According to DFT (r2SCAN), alpha-iron trifluoride has a theoretical density of 3.65 g/cm3, a decomposition energy ΔE_d (compound minus competing phases) of -258 meV atom⁻¹ and a cohesion energy of 4.45 eV atom⁻¹. Experimentally, it has a density of 3.52 g/cm³ (D0_12) and a cohesive energy of 4.25 eV per atom (heats of formation).

At the DFT (r2SCAN) level, V₂ReO₆ in C2/m shows a theoretical density of 6.86 g/cm3, a decomposition energy ΔE_d (compound minus competing phases) of 16 meV atom⁻¹, a cohesion energy of 6.06 eV atom⁻¹ and a density of states at the Fermi level of 0.34 per eV per atom.

According to DFT (r2SCAN), CeAg₄Bi in F4̄3m has a theoretical density of 9.75 g/cm3, a decomposition energy ΔE_d (compound minus competing phases) of 202 meV atom⁻¹, a cohesion energy of 3.15 eV atom⁻¹ and a density of states at the Fermi level of 0.38 per eV per atom.

According to DFT (r2SCAN), CuMnF₆ in Imma has a theoretical density of 2.95 g/cm3, a decomposition energy ΔE_d (compound minus competing phases) of 40 meV atom⁻¹ and a cohesion energy of 3.86 eV atom⁻¹.